First-principles data

According to r2SCAN-D4//ωB97X-D3(BJ), the gas-phase dissociation BCl2(OiPr) → BCl(OiPr) + Cl (remark: not checked against measurements) has a bond dissociation energy at 0 K of 5.01 eV.
At the DD-r2SCAN level, the C(Si)–H(i) complex in zinc-blende Si0.5Ge0.5 (space group F-43m) (ordered alloy, lowest-energy configuration for each charge state) (remark: not checked against measurements) shows a relaxation volume (charge 0) of -7.5 Å³, a slope of the formation energy with tensile biaxial strain in the (001) plane (charge 0) of 52 meV/%, a slope of the formation energy with tensile strain under uniaxial stress along [110] (charge 0, minimum over orientations) of -27 meV/% and a slope of the formation energy with tensile strain under uniaxial stress along [110] (charge 0, maximum over orientations) of 78 meV/%.